Calculated properties

Bi2FeW [P3m1, trigonal]
functional: r2SCAN+rVV10
enthalpy of formation: 0.07 eV/atom

FeBSe3 [Pnnm, orthorhombic]
functional: r2SCAN+rVV10
density ρ: 6.41 g/cm^3
energy relative to competing phases: 156 meV atom⁻¹
cohesive energy: 4.01 eV/atom
density of states at the Fermi level: 0.21 per eV per atom

Al2HfSe5 [P21/m]
functional: r2SCAN+rVV10
density ρ: 4.92 g/cm^3
energy relative to competing phases: 32 meV atom⁻¹
cohesive energy: 4.63 eV/atom

Ti5N4 [I4/m, tetragonal]
functional: r²SCAN
enthalpy of formation: -1.81 eV/atom

iron(III) oxide (Fe2O3) [Pc, monoclinic]
functional: r2SCAN+U
density ρ: 4.82 g/cm^3
energy relative to competing phases: 30 meV atom⁻¹
measured: Fe2O3 (maghemite): density = 5 g/cm³ (approximate, natural mineral)

CuVSi2 [C2, monoclinic]
functional: r²SCAN
remark: the magnetic order is undecided
maximum local magnetic moment: 0.72 μ_B
μ0M: 0.06 T
abs(P(EF)): 12 %

NaCa3Mn8Si8 [P4/mmm], (001) surface
functional: r²SCAN
specific surface energy: 1.24 J m-2

Mn3Te2Cl4 [P2_1/c, monoclinic]
functional: r2SCAN+rVV10
shear elastic modulus: 14 GPa
Young's modulus: 34 GPa

CuAg2PO4 [P2_1/c, monoclinic]
functional: r2SCAN+rVV10
V/N: 12.8 A^3/atom

AuSc3 [Pnma, orthorhombic]
functional: r²SCAN
density ρ: 6.26 g/cm^3
energy relative to competing phases: 31 meV atom⁻¹
cohesive energy: 4.37 eV/atom
density of states at the Fermi level: 0.26 per eV per atom

Bi4SnCa4 [Pc, monoclinic]
functional: r²SCAN
V/N: 33.7 A^3/atom

CaNi5N4 [P-1]
functional: r²SCAN
net magnetization: 0.00 Bohr magnetons per atom